Computed values

compound	space group	theory	result
C5H12ClNO	P21/c	r2SCAN+rVV10	average Bader volume of C 7.7 Å³; average Bader volume of H 5.1 Å³; average Bader volume of O 15.7 Å³; average Bader volume of N 12.0 Å³; average Bader volume of Cl 32.6 Å³
Zr2GaSb	P21/m	r2SCAN	Sb 5s PDOS per atom integrated over occupied states 1.4; normalized first moment of the occupied Sb 5s projected density of states about E_F -10.77 eV; Sb 5p PDOS per atom integrated over occupied states 3.4; normalized first moment of the occupied Sb 5p projected density of states about E_F -4.17 eV
Ag3Au4Sn2	P-1	r2SCAN	σ_abs/V for a small spherical nanoparticle in water at λ = 400–700 nm 15 μm²/μm³; σ_abs/V for a small spherical nanoparticle in water at λ = 700–1350 nm 2.7 μm²/μm³
BaMg2Rh	Cmcm	r2SCAN	elastic stiffness C44 18.4 GPa; elastic stiffness C55 29.3 GPa; elastic stiffness C66 19.9 GPa